DFT results

## PbSiSn2 (R3m)
PBE results
Debye temperature derived from elastic moduli: 191.8 K